PBEsol predicts that MnNi2Ga3 [No. 123] has a volume of 12.1 A^3/atom.